{"formula": "MgAu5Al", "sg": "P4/mmm", "xc": "r2SCAN", "incompressibility [GPa]": 122}
{"formula": "strontium dodecaaluminate (SrAl12O19)", "sg": "P63mc", "xc": "r2SCAN", "incompressibility [GPa]": 206}